Task: estimate the r²SCAN result for Y2ScPtGa3Ge2 [Amm2].
Answer: average Bader volume of Y 15.6 Å^3, average Bader volume of Sc 12.0 Å^3, average Bader volume of Pt 24.9 Å^3, average Bader volume of Ga 17.4 Å^3 and average Bader volume of Ge 25.9 Å^3

Task: estimate the r²SCAN+rVV10 result for the sodium silver tin chloride NaAgSn2Cl6 [R3].
Answer: average Bader volume of Na 9.1 Å^3, average Bader volume of Ag 20.9 Å^3, average Bader volume of Sn 25.7 Å^3 and average Bader volume of Cl 31.9 Å^3

Q: What does r²SCAN+rVV10 give for the tantalum telluride TaTe2 [R3m]?
A: The average Bader volume of Ta is 16.1 Å^3 and the average Bader volume of Te is 33.3 Å^3.

Task: estimate the r²SCAN result for the Mn-Ni-Rh-Al compound MnNiRhAl [F-43m].
Answer: average Bader volume of Mn 10.4 Å^3, average Bader volume of Ni 14.3 Å^3, average Bader volume of Rh 20.8 Å^3 and average Bader volume of Al 6.1 Å^3

Task: estimate the r²SCAN result for the Sr-Ca-Au compound Sr3Ca3Au4 [Amm2].
Answer: average Bader volume of Sr 21.5 Å^3, average Bader volume of Ca 22.0 Å^3 and average Bader volume of Au 41.7 Å^3

Q: What does r²SCAN+rVV10 give for Tl3YAc2Te6 [C2/m]?
A: The average Bader volume of Tl is 33.2 Å^3, the average Bader volume of Y is 17.1 Å^3, the average Bader volume of Ac is 27.5 Å^3 and the average Bader volume of Te is 47.1 Å^3.

Task: estimate the r²SCAN result for Ca3CrTa3N8 [R-3m].
Answer: average Bader volume of Ca 11.5 Å^3, average Bader volume of Cr 8.4 Å^3, average Bader volume of Ta 9.9 Å^3 and average Bader volume of N 14.2 Å^3

Task: estimate the r²SCAN result for CuAg4Ga7 [P-3m1].
Answer: average Bader volume of Cu 14.0 Å^3, average Bader volume of Ag 17.8 Å^3 and average Bader volume of Ga 16.2 Å^3

Task: estimate the r²SCAN result for the Ni-Cu-Au compound NiCu4Au3 [I4/mmm].
Answer: average Bader volume of Ni 11.8 Å^3, average Bader volume of Cu 11.1 Å^3 and average Bader volume of Au 17.7 Å^3

Task: estimate the r²SCAN result for InV3O9 [C2/c].
Answer: average Bader volume of In 11.5 Å^3, average Bader volume of V 7.8 Å^3 and average Bader volume of O 18.4 Å^3

Task: estimate the r²SCAN result for the Sr-Rh-Ag compound Sr2RhAg [P4/mmm].
Answer: average Bader volume of Sr 19.5 Å^3, average Bader volume of Rh 31.7 Å^3 and average Bader volume of Ag 34.0 Å^3

Q: What does r²SCAN give for the cadmium gallium aluminum sulfide CdGaAlS4 [I-4]?
A: The average Bader volume of Cd is 19.9 Å^3, the average Bader volume of Ga is 12.5 Å^3, the average Bader volume of Al is 5.2 Å^3 and the average Bader volume of S is 30.4 Å^3.

Q: What does r²SCAN+rVV10 give for Bi2Pb5Te2Se6 [P-3m1]?
A: The average Bader volume of Pb is 25.6 Å^3, the average Bader volume of Bi is 26.2 Å^3, the average Bader volume of Te is 41.2 Å^3 and the average Bader volume of Se is 31.9 Å^3.

Q: What does r²SCAN+U give for the magnesium cobalt oxide MgCo3O6 [C2]?
A: The average Bader volume of Mg is 4.9 Å^3, the average Bader volume of Co is 6.9 Å^3 and the average Bader volume of O is 12.1 Å^3.

Q: What does r²SCAN give for the lanthanum iron carbide La7Fe4C9 [C2/m]?
A: The average Bader volume of La is 22.2 Å^3, the average Bader volume of Fe is 15.0 Å^3 and the average Bader volume of C is 14.0 Å^3.

Q: What does r²SCAN give for the Ce-Au-Sn compound CeAuSn [P63/mmc]?
A: The average Bader volume of Ce is 22.5 Å^3, the average Bader volume of Au is 27.9 Å^3 and the average Bader volume of Sn is 27.6 Å^3.

Q: What does r²SCAN give for Mg4PdAg3 [P4/mmm]?
A: The average Bader volume of Mg is 6.1 Å^3, the average Bader volume of Pd is 28.1 Å^3 and the average Bader volume of Ag is 29.1 Å^3.

Q: What does r²SCAN give for Nb2P3O12 [Pbcn]?
A: The average Bader volume of Nb is 9.5 Å^3, the average Bader volume of P is 2.8 Å^3 and the average Bader volume of O is 16.6 Å^3.

Task: estimate the r²SCAN result for the La-Pd-Au compound La4Pd5Au2 [P2/m].
Answer: average Bader volume of La 21.6 Å^3, average Bader volume of Pd 23.5 Å^3 and average Bader volume of Au 26.1 Å^3

Task: estimate the r²SCAN result for the Ba-Ir-In compound BaIr2In2 [I4/mmm].
Answer: average Bader volume of Ba 24.6 Å^3, average Bader volume of Ir 26.6 Å^3 and average Bader volume of In 19.8 Å^3

Q: What does r²SCAN give for AsP2O7 [P1]?
A: The average Bader volume of As is 9.2 Å^3, the average Bader volume of P is 2.8 Å^3 and the average Bader volume of O is 15.2 Å^3.

Q: What does r²SCAN give for the sodium lithium zinc hydride NaLiZn2H6 [C2/c]?
A: The average Bader volume of Na is 9.3 Å^3, the average Bader volume of Li is 3.9 Å^3, the average Bader volume of Zn is 17.1 Å^3 and the average Bader volume of H is 11.6 Å^3.

Task: estimate the r²SCAN result for Rh3Ga [Pmmn].
Answer: average Bader volume of Rh 14.7 Å^3 and average Bader volume of Ga 10.9 Å^3

Q: What does r²SCAN give for the sodium neptunium sulfide Na3NpS4 [P2/c]?
A: The average Bader volume of Na is 9.4 Å^3, the average Bader volume of Np is 18.2 Å^3 and the average Bader volume of S is 33.7 Å^3.

Q: What does r²SCAN+rVV10 give for the gallium aluminum telluride Ga2AlTe3 [C2/m]?
A: The average Bader volume of Ga is 21.2 Å^3, the average Bader volume of Al is 9.3 Å^3 and the average Bader volume of Te is 44.5 Å^3.

Task: estimate the r²SCAN result for Ag2CuAlF6 [C2/m].
Answer: average Bader volume of Ag 18.0 Å^3, average Bader volume of Cu 13.7 Å^3, average Bader volume of Al 3.0 Å^3 and average Bader volume of F 13.0 Å^3

Q: What does r²SCAN give for the Sr-Mg-Ga compound SrMg4Ga [Cmcm]?
A: The average Bader volume of Sr is 22.4 Å^3, the average Bader volume of Mg is 20.6 Å^3 and the average Bader volume of Ga is 49.4 Å^3.

Q: What does r²SCAN give for the Mn-Fe-Co compound MnFe3Co4 [P4/mmm]?
A: The average Bader volume of Mn is 10.7 Å^3, the average Bader volume of Fe is 11.0 Å^3 and the average Bader volume of Co is 12.1 Å^3.

Task: estimate the r²SCAN result for the lanthanum titanium palladium antimonide La2TiPd3Sb4 [P-4m2].
Answer: average Bader volume of La 23.9 Å^3, average Bader volume of Ti 13.6 Å^3, average Bader volume of Pd 21.9 Å^3 and average Bader volume of Sb 26.7 Å^3

Q: What does r²SCAN+rVV10 give for C8H14S4 [P-1]?
A: The average Bader volume of C is 8.5 Å^3, the average Bader volume of H is 6.3 Å^3 and the average Bader volume of S is 24.3 Å^3.

Q: What does r²SCAN give for the Pd-Hg compound Pd3Hg [I4/mmm]?
A: The average Bader volume of Pd is 15.7 Å^3 and the average Bader volume of Hg is 17.2 Å^3.

Q: What does r²SCAN+U+rVV10 give for the potassium lithium cobalt chloride KLiCoCl4 [P21/m]?
A: The average Bader volume of K is 21.4 Å^3, the average Bader volume of Li is 3.9 Å^3, the average Bader volume of Co is 12.6 Å^3 and the average Bader volume of Cl is 32.9 Å^3.